DFT results

Calculations on the iron nickel oxide FeNiO$_{2}$ in C2/m (-1% isotropic strain within the (100) plane) with MACE-MPA-0 (machine-learned potential) (remark: doubtful) yield an energy relative to the unstrained structure of 1.882 meV/atom and a mean in-plane stress σ$_{∥}$ (positive = tensile) of -2.978 GPa. With GFN1-xTB (tight binding), we obtain for ordered Ge$_{0.25}$Si$_{0.75}$ in Pm (-1.5% isotropic strain within the (001) plane) an energy relative to the unstrained structure of 5.659 meV/atom and a mean in-plane stress σ$_{∥}$ (positive = tensile) of -2.729 GPa.